First-principles data

We ran HSE06 on a (10-10) thin film of LiYCu2P2 (slab thickness of about 14 Å) and found that its calculated band gap is 0.00 eV.

We ran r²SCAN on PdPt2Sb2 in R-3m and found that its lattice constant a is 4.028 Å, its lattice constant c is 21.28 Å, its density is 12.33 g/cm³, its mean distance to the nearest neighbour is 2.654 Å and its shortest distance between two atoms is 2.620 Å.